{"compound": "Mg3CdCu6Si2", "space_group": "P3m1, no. 156", "method": "DFT-HSE06", "remark": "doubtful: it includes the strain energy of another functional's geometry", "formation energy referenced to the P63/mmc phases of Mg2Cu3Si and Cd2Cu3Si [meV atom⁻¹]": -5.293}